DFT results

HSE06 predicts that a neutral Ar interstitial in antiperovskite rubidium auride oxide (40-atom supercell, elemental reference states) (remark: doubtful: it includes the strain energy of another functional's geometry) has an E_form of 1.01 eV.
GGA-PBEsol predicts that Mn₃NaO₆ in #12 has a lowest q = 0 optical phonon frequency ν_opt (minus sign if imaginary) of 106.2 cm^-1.
LDA predicts that a (100)-oriented surface of ZnNi₂Ca₂ in #71 (thickness t = 6.1 Å) (remark: doubtful: it includes the strain energy of another functional's geometry) has an E_surf of 1.21 J/m^2.
r²SCAN gives a Cu-for-Nb substitution in 1T-niobium(IV) sulfide (substitution level 1/9) a density of states N(E) averaged over approximately E_F ± 0.4 eV of 0.403 states/eV per atom.
r²SCAN predicts that a (100)-oriented surface of SnMgBaAs₂ in #36 (thickness t = 6.8 Å) (remark: doubtful: it includes the strain energy of another functional's geometry) has an E_surf of 0.60 J/m^2.
GGA-PBEsol gives a (101̄0)-oriented surface of Pt₃SeTe₅ in #157 (thickness t = 12.1 Å) a density of states N(E) averaged over approximately E_F ± 0.2 eV of 0.437 states/eV per atom.
HSE06 gives a (112̄0)-oriented surface of FrICl₂ in #166 (thickness t = 9.5 Å) an average nearest-neighbor distance of 2.828 Å, a z_max − z_min of the slab's atomic positions of 6.823 Å and a minimum distance between any two atoms of 2.541 Å.
GGA-PBEsol predicts that TiZr₂N in #71 (remark: without LO-TO splitting) has a highest phonon wavenumber at q = 0 (without LO–TO splitting) of 644 cm^-1.